We ran B2GP-PLYP-D3(BJ)//ωB97X-D3(BJ) on the gas-phase electron-impact dissociative ionization e + SiH<sub>3</sub>O → Si(O)H<sub>2</sub>⁺ + H + 2e (parent molecule: siloxy radical) (remark: not checked against measurements) and found that its thermodynamic threshold energy at 0 K is 11.68 eV. We ran optB88-vdW//rev-vdW-DF2 on the reaction CH3CH2CH2CH3* → CH3CH2CH2CH2* + H* on Co(0001) (remark: the same calculation in rev-vdW-DF2 missed its lab check) and found that its reaction barrier measured from the adsorbed reactant is 0.98 eV and its E<sub>TS</sub> − E(gas-phase reactant) is 0.43 eV. When an O atom (bonded to 1 In and 2 Ga; 3.04 Å from the defect) at an O vacancy (charge +2; the missing O was bonded to 3 In and 1 Ga; nearest metals Ga at 2.1 Å, In at 2.4 Å, In at 2.6 Å, Ga at 3.2 Å and In at 3.3 Å) in a-InGaO (In:Ga = 2:1) is calculated with LAK on r²SCAN geometries (remark: such values missed their lab check; a learned potential made the glass), the C_Q(¹⁷O) is 3.56 MHz. We ran r²SCAN on r²SCAN+rVV10 geometries on a slab model of the tetragonal HfO<sub>2</sub> (101) surface (P42/nmc, free-standing, 5 cation layers) (indexed on a 3.6 × 3.6 × 5.2 Å cell, with 2 H2O taken up on each face per 45 Å² cell) (remark: the same calculation in r2SCAN+rVV10 missed its lab check; it may have no barrier to the lower form; only metastable) and found that its surface energy (mean of both faces, relative to the crystal and free H2O at 0 K) is 0.25 J/m² and its [E(slab + n H<sub>2</sub>O) − E(bare slab) − n E(H<sub>2</sub>O)]/n is -1.484 eV. When Si on Ru's site paired with one Ru vacancy in Ru<sub>2</sub>Si [#62] is calculated with r2SCAN meta-GGA (remark: not checked against measurements; a lower path may exist), the migration volume ΔV<sub>m</sub> along [010] is 1.7 Å3, the Vineyard attempt frequency along b is 6.0 THz and the magnitude of the imaginary frequency at the saddle point along b is 2.4 THz. When the reaction SiH2Cl2(g) → SiHCl2* + H* (dissociative adsorption) at the two atoms of one dimer (bare Ge and bare Ge) on otherwise H-terminated Si(001)-(2×1) (2.36 nm² cell) is calculated with r²SCAN+rVV10 (remark: not checked against measurements), the E<sub>ads</sub> of the unreacted molecule (negative = bound) is -0.42 eV and the E(product) − E(separated reactants) is -1.92 eV. We ran r²SCAN with a full core hole on an O atom (neighbours In at 2.13 Å (which has 5 O), In at 2.14 Å (5 O), In at 2.16 Å (5 O), In at 2.22 Å (6 O)) in non-crystalline In–Ga–Zn oxide with [In]:[Ga]:[Zn] = 10:1:1 (defect-free, quenched sample 3, rearranged to a lower form, 1 eV broadening, energy scale calibrated to ZnO's measured peak) (remark: such values missed their lab check; a learned potential made the glass) and found that its O K-edge absorption onset at a cross section of 0.25 Mb is 531.52 eV, its center of mass of the O K-edge XAS spectrum between 528 and 548 eV is 538.70 eV, its energy of the 1st of 4 peaks in the oxygen K-edge X-ray absorption spectrum is 533.3 eV, its O K-edge NEXAFS peak energy (2nd peak out of 4) is 536.1 eV, its O K-edge XAS peak energy E<sub>peak</sub> (3rd of 4) is 540.0 eV and its X-ray absorption peak energy E<sub>p</sub> (O K edge, 4th of 4 peaks) is 545.8 eV. When the gas-phase reaction Si(NMe2)3(OiPr) → SiH(NMe2)3 + Me2CO is calculated with transition-state theory on PBE0-D3(BJ) (remark: not checked against measurements), the log10 of the high-pressure-limit rate constant in s⁻¹ at 200 °C is -17.9, the log10 of the high-pressure-limit rate constant in s⁻¹ at 300 °C is -12.5 and the log10 of the high-pressure-limit rate constant in s⁻¹ at 400 °C is -8.6.